{"formula": "HfO2", "sg": "Pca21", "case": "Y on Hf's site next to Zr on Hf's site, charge +1, spin 1, about C1 symmetry", "xc": "r2SCAN on HSE06 geometries", "remark": "the electron may be partly the host's own", "net spin magnetization summed over all Hf sites [electrons]": -0.07, "net spin magnetization summed over all O sites [electrons]": 2.07, "net spin magnetization summed over all Y sites [electrons]": 0.00, "net spin magnetization summed over all Zr sites [electrons]": 0.00}